{"compound": "CsBe3MnF9", "space_group": "P-6c2", "method": "PBE+U", "theoretical band gap on the k-point mesh, which may exceed the true gap (0 if below 0.1 eV) [eV]": 5.11}